| Compound | Space group | Functional | Remark | ΔE_mix vs. R3̄ MgSiO₃ and R3̄ MgGeO₃ [meV/atom] |
|---|---|---|---|---|
| Mg2SiGeO6 | R3 | DFT (PBE) | doubtful: it includes the strain energy of another functional's geometry | 6.196 |